DFT results

* Ti3O2 (R-3c), (10-11) surface, 6.3 Å thick film: r2SCAN density of states within about 0.2 eV of the Fermi level 0.678 states/eV per atom
* delta-tungsten mononitride (P-6m2), (11-20) surface, 7.1 Å thick film: PBE density of states within about 0.2 eV of the Fermi level 0.625 states/eV per atom